DFT results

Task: estimate the r2SCAN result for hexagonal PdHf6Sb2 (P-62m).
Answer: electrons per atom (filled shells, Hf 5d) 3.1, band centre from the Fermi level (filled shells, Hf 5d) -2.02 eV, electrons per atom (filled shells, Pd 4d) 9.0, band centre from the Fermi level (filled shells, Pd 4d) -4.55 eV, electrons per atom (filled shells, Sb 5s) 1.4 and band centre from the Fermi level (filled shells, Sb 5s) -10.63 eV

Q: What does r2SCAN+rVV10 give for trigonal RuTl2LiCl6 (P-3m1)?
A: The formation energy is -1.27 eV per atom.

Q: What does r2SCAN give for rhombohedral AlGaMgGe (R3m)?
A: The mean Bader charge (Mg) is 1.56 e, the mean Bader charge (Ga) is -1.13 e, the mean Bader charge (Al) is 1.43 e and the mean Bader charge (Ge) is -1.86 e.

Q: What does r2SCAN+U give for orthorhombic PuRb2CsCl5 (Immm)?
A: The other spins edge below the valence band top is 5.05 eV and the other spins edge above the conduction band bottom is 0.11 eV.

Task: estimate the r2SCAN result for tetragonal Pt5Rh4Ru (P4/mmm).
Answer: reflectance (450 nm) 75 %, reflectance (550 nm) 77 %, reflectance (633 nm) 79 % and reflectance (650 nm) 80 %

Q: What does r2SCAN+rVV10 shifted to the HSE06 gap give for C14H10Cl2N2O (P-1)?
A: The refractive index at 589 nm (at 21° from a) is 1.76, the refractive index at 589 nm (at 21° from c) is 1.83 and the refractive index at 589 nm (at 32° from b) is 1.91.

Q: What does r2SCAN give for hexagonal Ru3MnY2 (P63/mmc)?
A: The interband ε2 (3 eV) is 19 and the interband ε2 (5 eV) is 7.8.

Q: What does r2SCAN+rVV10 give for monoclinic AgTlRb2Br6 (P21/c)?
A: The field gradient Vzz (Ag) is -1.93 ×10²¹ V/m² and the field gradient's asymmetry (Ag) is 0.60.

Q: What does r2SCAN give for trigonal CoCeLi2H8 (P-3m1)?
A: The volume is 8.4 Å³ per atom.

Task: estimate the r2SCAN result for Sr2MgZn2Sn2(PO4)4 (P1).
Answer: energy above hull 106 meV/atom, cohesive energy 5.12 eV/atom, density 4.02 g/cm³ and formation energy with spin-orbit coupling -2.386 eV/atom

Q: What does r2SCAN+rVV10 give for Na3Sn2Cl7 (Cmc21)?
A: The electrons per atom (filled shells, Sn 5s) is 1.9, the band centre from the valence band top (filled shells, Sn 5s) is -4.69 eV, the electrons per atom (filled shells, Sn 5p) is 1.4, the electrons per atom (filled shells, Cl 3p) is 5.6 and the band centre from the valence band top (filled shells, Cl 3p) is -2.76 eV.

Q: What does r2SCAN+rVV10 give for tetragonal La5P4F (I4)?
A: The resistivity times mean free path along worst axis is 29.3 ×10⁻¹⁶ Ω m².

Q: What does r2SCAN give for trigonal NaRbGeF6 (P312)?
A: The electron density of states mass is 0.64 m_e, the effective density of conduction states at 300 K is 1.3e+19 per cm³, the distance to the next conduction band is 3.20 eV, the hole density of states mass is 45 m_e, the effective density of valence states at 300 K is 7.7e+21 per cm³ and the distance to the next valence band is 0.00 eV.

Task: estimate the r2SCAN with spin–orbit coupling result for cubic CoK2RbH6 (Fm-3m).
Answer: valence split off energy 0.10 eV, valence spin splitting 0.00 meV, valence spin splitting coefficient α 0.00 eV Å, conduction spin splitting 0.00 meV and conduction spin splitting coefficient α 0.00 eV Å

Task: estimate the r2SCAN result for cubic Pu3ZnK4O12 (Im-3m).
Answer: nearest neighbours (Pu–O) 1.96 Å, nearest neighbours (Zn–O) 2.22 Å and nearest neighbours (K–O) 2.96 Å

Q: What does r2SCAN+rVV10 give for Fr2U2S5 (Cmce)?
A: The mean electron effective mass is 9.30 electron masses.

Q: What does r2SCAN+rVV10 give for monoclinic ScYLaTe3 (P21/m)?
A: The states at the Fermi level per eV per atom of its element (La 5d) is 0.39, the states at the Fermi level per eV per atom of its element (La 4f) is 0.12, the states at the Fermi level per eV per atom of its element (Y 4d) is 0.70, the states at the Fermi level per eV per atom of its element (Sc 3d) is 0.89, the states at the Fermi level per eV per atom of its element (Te 5s) is 0.005 and the states at the Fermi level per eV per atom of its element (Te 5p) is 0.093.

Task: estimate the r2SCAN result for monoclinic Ta3PrO9 (P21/m).
Answer: distance to the next valence band 0.00 eV

Task: estimate the r2SCAN result for UCu2Si2 (I4/mmm).
Answer: states at Fermi level with spin-orbit coupling 0.52 per eV per atom

Task: estimate the r2SCAN result for tetragonal Zn4Cu8Ca (I4/mmm).
Answer: formation energy -0.09 eV per atom

Q: What does r2SCAN+U give for triclinic InPuO6H2 (P-1)?
A: The sizes of spin moments (with spin-orbit coupling, Pu) is 0.97 μB.

Task: estimate the r2SCAN result for tetragonal Sn4CoFe (I422).
Answer: elastic constant (C11) 169 GPa, elastic constant (C12) 25.2 GPa, elastic constant (C13) 44.1 GPa, elastic constant (C33) 174 GPa, elastic constant (C44) 38.7 GPa and elastic constant (C66) 59.4 GPa

Q: What does r2SCAN+rVV10 give for cubic BiAuSrBa (F-43m)?
A: The mean Bader basin volume (Ba) is 27.6 Å³, the mean Bader basin volume (Sr) is 21.2 Å³, the mean Bader basin volume (Au) is 37.5 Å³ and the mean Bader basin volume (Bi) is 46.8 Å³.

Task: estimate the HSE06 result for SrNiN (Pnma).
Answer: sizes of the largest moments within atomic spheres (Ni) 0.80 μB and sizes of the largest moments within atomic spheres (N) 0.17 μB